We ran DFT (PBEsol) on the tetragonal YInN₂(100) surface (P4/nmm, No. 129) (3.4 Å slab) (remark: doubtful: it includes the strain energy of another functional's geometry) and found that its surface energy per unit area is 1.5 J m⁻².

We ran DFT (PBE) on the (001) surface of ε-FeSi (P213) (11.2 Å film) (remark: doubtful) and found that its surface energy per unit area is 2.4 J m⁻².

We ran r2SCAN meta-GGA on the tetragonal GeO₂(110) surface (9.5 Å slab) (remark: doubtful: it includes the strain energy of another functional's geometry) and found that its surface energy per unit area is 1.2 J m⁻².

When the rhombohedral ZnSiN₂(112̄0) surface (R3̄m, No. 166) (7.1 Å slab) is calculated with PET-OMat-S (machine-learned potential), the surface energy per unit area is 2.0 J m⁻².